Calculated properties

| Crystal | Symmetry | System | Functional | Remark | Result |
|---|---|---|---|---|---|
| second transition state in the aqueous cleavage of the Ga-N bond of Ga(OH)2(H2O)-NHGa(OH)2(H2O) (a cluster model of GaN) by oxalic acid | - | 3 further explicit waters, etchant at 1 mol/L, a path on which the metal first binds the new group; at this point: Ga-O forms | ωB97M-V/SMD//B3LYP-D4 | - | Ga-N Wiberg bond order (bond to the leaving group) 0.56; intrinsic atomic orbital charge on the central Ga 1.37 e; intrinsic atomic orbital charge on the leaving N -0.94 e; Ga-O Wiberg bond order (forming bond) 0.04 |
| quartz (silicon(IV) oxide) | P3_221 | scandium substituting for silicon, charge +1, spin 1, about C1 symmetry, nucleus: Si with 4 O at 1.59 to 1.67 Å, 3.96 Å from the atom with the most spin | r2SCAN on HSE06 geometries | a lower, rearranged state exists | net spin on the atom (in its Voronoi cell) -0.011 electrons |
| the reactant complex of the gas-phase oxidative addition Rh(CH2CHCH2)(CO) + HCl → RhH(CH2CHCH2)Cl(CO) | - | singlet | ωB97M-V//ωB97X-D3(BJ) | not checked against measurements | enthalpy at 298 K relative to the separated reactants -55.6 kJ/mol |
| aluminium nitride | - | silicon-boron pair (Si_Al–B_Al), most favourable atomic arrangement for each defect charge | DFT-HSE06 | not checked against measurements | relaxation volume (charge -1, Fermi level at the valence band top) -4.9 Å³; relaxation volume (charge -1, Fermi level at the conduction band bottom) -11.9 Å³; slope of the formation energy with tensile biaxial strain in the (001) plane (charge -1, Fermi level at the valence band top) -3 meV/%; slope of the formation energy with tensile strain under uniaxial stress along [100] (charge -1, Fermi level at the valence band top, minimum over orientations) -60 meV/%; slope of the formation energy with tensile strain under uniaxial stress along [100] (charge -1, Fermi level at the valence band top, maximum over orientations) 89 meV/% |
| self-trapped-hole peroxide state (q = +2) in a-In-Ga-Zn-O with In:Ga:Zn = 1:1:2 | - | within a few Å of a VBM O site, initial bonds: O–Zn 1.83 Å, O–Zn 1.91 Å, O–Zn 1.92 Å | HISS | a learned potential made the glass; not checked against measurements, and a related check on crystals missed; a single hole may be bound too weakly; one site in one model | effective correlation energy U 0.19 eV |
| a-InGaZnO4 with OH coverage of 6.9 nm⁻² | - | N atom (in C10H31N5Ta; bonded to 2 C and Ta, and to Ga of the surface) of reacted Ta(NMe2)5 (turned into C10H31N5Ta (with H from the slab, on Ga and O)), surface coverage 0.86 nm⁻² | r2SCAN ΔSCF on r2SCAN+rVV10 geometries | not checked against measurements; one small patch, and a learned potential made the glass; the surface is metastable, as it has a lower form; other products may be lower | core-level N 1s binding-energy shift (relative to N bonded to 2 C and Ta in gaseous Ta(NMe2)5, the mean over its unlike such atoms) 0.56 eV; initial-state part of the N 1s shift (relative to N bonded to 2 C and Ta in gaseous Ta(NMe2)5, the mean over its unlike such atoms) 1.41 eV; final-state (screening) part of the N 1s shift (relative to N bonded to 2 C and Ta in gaseous Ta(NMe2)5, the mean over its unlike such atoms) -0.85 eV |
| yttrium and phosphorus co-doped HfO2, monoclinic P21/c polymorph, 9.38% and 9.38% of cation sites respectively | - | zero pressure, one Hf26Y3P3O64 SQS | DFT-r2SCAN | not checked against measurements | shortest edge of the pseudocubic cell 5.154 Å; middle edge of the pseudocubic cell 5.218 Å; longest edge of the pseudocubic cell 5.389 Å |
| the reaction Si(CH3)3(N(CH3)2)* → Si(CH3)3* + N(CH3)2* on W(110) | - | - | harmonic transition-state theory on optB88-vdW//rev-vdW-DF2 | the same calculation in rev-vdW-DF2 missed its lab check on barriers; only an estimate, as no saddle converged | log10 of the forward rate constant in s⁻¹ (200 °C) 4.4; log10 of the forward rate constant in s⁻¹ (300 °C) 5.8; log10 of the forward rate constant in s⁻¹ (400 °C) 6.7; log10 of the backward rate constant in s⁻¹ (300 °C, per site at unit coverages) -2.7; log10 of the reaction probability per collision from the gas (300 °C) -2.8 |